* loss of Br⁻ from ZrOBr2 on gas-phase electron attachment to leave neutral ZrOBr: CCSD(T)//ωB97X-D3(BJ) (remark: not checked against measurements) thermodynamic energy threshold E_thr at 0 K 1.16 eV
* gas-phase dissociative ionization e⁻ + Ta(NtBu)(OH) → Ta(NtBu)⁺ + OH + 2 e⁻: PBE0-D3(BJ)//ωB97X-D3(BJ) (remark: not checked against measurements; a ground state's spin is unsure) thermodynamic energy threshold E_thr at 0 K 11.85 eV
* the gas-phase ion-pair formation e⁻ + BMe2(CH2tBu) → BMe2⁺ + CH2tBu⁻ + e⁻: B2GP-PLYP-D3(BJ)//ωB97X-D3(BJ) (remark: not checked against measurements) thermodynamic energy threshold E_thr at 0 K 10.12 eV
* gas-phase dissociative ionization e⁻ + TiCl3(OtBu) → TiCl2(OtBu) + Cl⁺ + 2 e⁻: r2SCAN-D4//ωB97X-D3(BJ) (remark: not checked against measurements) thermodynamic energy threshold E_thr at 0 K 17.35 eV
* gas-phase reaction e + Ge(NH2)2 → NH2⁺ + Ge(NH2) + 2e: PBE0-D3(BJ)//ωB97X-D3(BJ) (remark: not checked against measurements) thermodynamic energy threshold E_thr at 0 K 14.60 eV
* the gas-phase ion-pair formation e⁻ + NiF(dmap) → Ni(dmap)⁺ + F⁻ + e⁻, dmap: 1-dimethylamino-2-propoxo: ωB97M-V//ωB97X-D3(BJ) (remark: not checked against measurements) thermodynamic energy threshold E_thr at 0 K 8.37 eV
* gas-phase dissociative electron attachment e⁻ + SiMe(NH2)3 → SiMe(NH2)2⁻ + NH2: CCSD(T)//ωB97X-D3(BJ) (remark: not checked against measurements) thermodynamic energy threshold E_thr at 0 K 3.97 eV
* dissociative electron ionisation of an isolated GeCl4 molecule into GeCl3⁺, atomic chlorine and 2 outgoing electrons: B2GP-PLYP-D3(BJ)//ωB97X-D3(BJ) (remark: not checked against measurements) thermodynamic energy threshold E_thr at 0 K 12.22 eV
* gas-phase dissociative ionization e⁻ + ScCl2(OMe) → ScCl2⁺ + OCH3 + 2 e⁻: PBE0-D3(BJ)//ωB97X-D3(BJ) (remark: not checked against measurements) thermodynamic energy threshold E_thr at 0 K 11.99 eV
* the gas-phase dissociative electron attachment e⁻ + MoO(acac)2 → Mo(acac)2⁻ (rearranged) + O, acac: acetylacetonato: B2GP-PLYP-D3(BJ)//ωB97X-D3(BJ) (remark: not checked against measurements; a ground state's spin is unsure) thermodynamic energy threshold E_thr at 0 K 5.65 eV
* gas-phase dissociative ionization e⁻ + Si(CH2tBu)(OMe)3 → Si(OMe)3 + CH2tBu⁺ (rearranged) + 2 e⁻: r2SCAN-D4//ωB97X-D3(BJ) (remark: not checked against measurements) thermodynamic energy threshold E_thr at 0 K 10.13 eV
* the gas-phase dissociative electron attachment e⁻ + ZrOBr2 → ZrBr2⁻ + O: CCSD(T)//ωB97X-D3(BJ) (remark: not checked against measurements; a ground state's spin is unsure) thermodynamic energy threshold E_thr at 0 K 6.07 eV
* the gas-phase dissociative ionization e⁻ + HCl → Cl + H⁺ + 2 e⁻: CCSD(T)//ωB97X-D3(BJ) (remark: not checked against measurements) thermodynamic energy threshold E_thr at 0 K 17.97 eV
* dissociative electron ionisation of an isolated GeH2Br2 molecule into GeH2Br⁺, atomic bromine and 2 outgoing electrons: B2GP-PLYP-D3(BJ)//ωB97X-D3(BJ) (remark: not checked against measurements) thermodynamic energy threshold E_thr at 0 K 11.25 eV
* the gas-phase dissociative electron attachment e⁻ + SiF(NH2)3 → Si(NH2)3 + F⁻: CCSD(T)//ωB97X-D3(BJ) (remark: not checked against measurements) thermodynamic energy threshold E_thr at 0 K 3.75 eV
* dissociative attachment process e + C2H5Br → H + CH3CHBr⁻ in the gas phase, parent molecule: bromoethane: PBE0-D3(BJ)//ωB97X-D3(BJ) (remark: not checked against measurements) thermodynamic energy threshold E_thr at 0 K 3.45 eV